crystal & case & theory & remark & result \\
\hline
NEt3 adsorbed on amorphous SiO2 with 2.1 OSiMe3 and 2.1 OH per nm² & associative (non-dissociative) adsorption at 0.69 nm⁻² & r2SCAN+rVV10 & one small patch, and a learned potential made the glass; the surface is metastable, as it has a lower form & Q_Bader(adsorbate), net 0.01 e; VL shift upon adsorption 0.14 eV \\
CH2C(C)CH(ads) on O-precovered Ru(0001) with an O areal density of 3.9 × 10^14 cm⁻² & simulation cell of 1.02 nm² in the surface plane & rev-vdW-DF2 & - & adsorbate net charge from Bader charge analysis -0.81 e; adsorbate-induced work function change -0.32 eV; highest unscaled harmonic adsorbate frequency ω_max 3126 cm⁻¹ \\
Mo(cyclo[CCHCHCHCH]) adsorbed on Si-terminated hexagonal MoSi2(10-11) & - & rev-vdW-DF2 & - & adsorbate net charge from Bader charge analysis -0.43 e; change in work function due to adsorption of one adsorbate per 1.07 nm² -0.81 eV; highest unscaled harmonic adsorbate frequency ω_max 3150 cm⁻¹ \\
CH3CH2CH2 on Ni-terminated δ-Ni2Si(100), indexed with b < a < c & - & rev-vdW-DF2 & - & adsorbate net charge from Bader charge analysis -0.55 e; change in work function due to adsorption of one adsorbate per 1.05 nm² -0.38 eV; highest unscaled harmonic adsorbate frequency ω_max 3008 cm⁻¹ \\
CHOH adsorbed on the Mo(110) surface & - & rev-vdW-DF2 & some starts fell apart, so it may be short-lived & adsorbate net charge from Bader charge analysis -0.77 e; change in work function due to adsorption of one adsorbate per 1.12 nm² -0.24 eV; highest unscaled harmonic adsorbate frequency ω_max 3498 cm⁻¹ \\
HCl adsorption on the pristine 2×1 diamond(100) surface with symmetric dimers & associative (non-dissociative) adsorption at 0.99 nm⁻² & r2SCAN+rVV10 & a lower magnetic state wasn't used; at best metastable, as a reacted form is lower in r2SCAN+rVV10 & Q_Bader(adsorbate), net -0.04 e; VL shift upon adsorption 0.31 eV \\
SiI adspecies on the Si termination of tetragonal WSi2(112) & - & rev-vdW-DF2 & - & adsorbate net charge from Bader charge analysis -0.08 e; change in work function due to adsorption of one adsorbate per 1.24 nm² 0.04 eV; highest unscaled harmonic adsorbate frequency ω_max 439 cm⁻¹ \\
AsH3 adsorbed on OH-terminated 4H-SiC(0001), with one OH on each top Si atom & associative (non-dissociative) adsorption at 1.02 nm⁻² & r2SCAN+rVV10 & an idealized termination & Q_Bader(adsorbate), net 0.02 e; VL shift upon adsorption -0.02 eV \\
CF2 adsorbed on Si(100)-(2×1), with one H on each dimer atom & coverage 0.85 per nm², intact & r2SCAN+rVV10 & at best metastable, as a reacted form is lower in r2SCAN+rVV10 & Q_Bader(adsorbate), net -0.02 e; VL shift upon adsorption -0.13 eV \\
HI adsorbed on the bare (111) facet of Rh & associative (non-dissociative) adsorption at 1.01 nm⁻² & r2SCAN+rVV10 & at best metastable, as a reacted form is lower in r2SCAN+rVV10 & Q_Bader(adsorbate), net 0.20 e; work function shift upon adsorption -0.69 eV \\
Ti(HN(CH3)2)(N(CH3)2)(NH2)Cp adsorbed on N/Ti-terminated TiN(100) & - & rev-vdW-DF2 & - & adsorbate net charge from Bader charge analysis -0.23 e; change in work function due to adsorption of one adsorbate per 1.34 nm² -0.36 eV; highest unscaled harmonic adsorbate frequency ω_max 3422 cm⁻¹ \\
Ir(cyclo[CCH2CH2CHCHCH2CH2CH])(MeCp) adsorbed on Ir(111) precovered with 5.0 O per nm² & simulation cell of 1.61 nm² in the surface plane & rev-vdW-DF2 & - & adsorbate net charge from Bader charge analysis 0.21 e; adsorbate-induced work function change -1.48 eV; highest unscaled harmonic adsorbate frequency ω_max 3051 cm⁻¹ \\
SiH(NMe2)3 adsorbed on bare NiAl(110) & coverage 1.08 per nm², intact & r2SCAN+rVV10 & at best metastable, as a reacted form is lower in r2SCAN+rVV10 & Q_Bader(adsorbate), net -0.21 e; work function shift upon adsorption -2.22 eV \\
CHCHCHCC adsorbate on PtSi(011) with Si termination, indexed with axes b < a < c & - & rev-vdW-DF2 & the surface itself rearranges & adsorbate net charge from Bader charge analysis -2.28 e; change in work function due to adsorption of one adsorbate per 1.58 nm² -0.29 eV; highest unscaled harmonic adsorbate frequency ω_max 3082 cm⁻¹ \\
MeSO3H adsorbed on bare W(110) & coverage 0.88 per nm², intact & r2SCAN+rVV10 & at best metastable, as a reacted form is lower in r2SCAN+rVV10 & Q_Bader(adsorbate), net -0.15 e; work function shift upon adsorption -0.30 eV \\
AlMe2(OiPr) adsorbed on bare monoclinic HfO2(-111) & coverage 0.76 per nm², intact & r2SCAN+rVV10 & - & Q_Bader(adsorbate), net 0.13 e; VL shift upon adsorption -0.31 eV \\
CH3CHCHC adsorbed on CsCl-type RuSi(110) with Ru/Si termination & - & rev-vdW-DF2 & - & adsorbate net charge from Bader charge analysis -1.03 e; change in work function due to adsorption of one adsorbate per 0.97 nm² -0.64 eV; highest unscaled harmonic adsorbate frequency ω_max 3028 cm⁻¹ \\
CH2CH adsorbed on the Co/Si-terminated CoSi2(110) surface & - & rev-vdW-DF2 & - & adsorbate net charge from Bader charge analysis -0.83 e; change in work function due to adsorption of one adsorbate per 1.21 nm² -0.22 eV; highest unscaled harmonic adsorbate frequency ω_max 3090 cm⁻¹ \\
NF3 on β-Si3N4(0001) with surface coverages of 6.0 NH2/nm² and 6.0 NH/nm² & associative (non-dissociative) adsorption at 0.67 nm⁻² & r2SCAN+rVV10 & - & Q_Bader(adsorbate), net -0.04 e; VL shift upon adsorption 0.13 eV \\
hydroxylated anatase TiO2(001) (4.7 terminal OH per nm²) with adsorbed N2 & associative (non-dissociative) adsorption at 0.78 nm⁻² & r2SCAN+rVV10 & the real surface's reconstruction is left out & Q_Bader(adsorbate), net 0.00 e; VL shift upon adsorption -0.04 eV \\
SiHF adsorbed on the Si-terminated Mo3Si(110) surface & - & rev-vdW-DF2 & some starts fell apart, so it may be short-lived & adsorbate net charge from Bader charge analysis -0.24 e; change in work function due to adsorption of one adsorbate per 1.35 nm² 0.20 eV; highest unscaled harmonic adsorbate frequency ω_max 1557 cm⁻¹ \\
BH3 adsorbed on bare Cu(111) & coverage 1.14 per nm², intact & r2SCAN+rVV10 & - & Q_Bader(adsorbate), net -0.39 e; work function shift upon adsorption -0.03 eV \\
SiH2Cl2 on unpassivated In0.5Ga0.5As(110) & associative (non-dissociative) adsorption at 0.69 nm⁻² & r2SCAN+rVV10 & the alloy is an ordered stand-in; at best metastable, as a reacted form is lower in r2SCAN+rVV10 & Q_Bader(adsorbate), net -0.04 e; VL shift upon adsorption -0.11 eV \\
SiCl2I adsorbate on a Si/Ti-terminated (131) slab of C54-type TiSi2 (bulk axes a < b < c) & - & rev-vdW-DF2 & - & adsorbate net charge from Bader charge analysis -0.78 e; change in work function due to adsorption of one adsorbate per 1.11 nm² 0.47 eV; highest unscaled harmonic adsorbate frequency ω_max 491 cm⁻¹ \\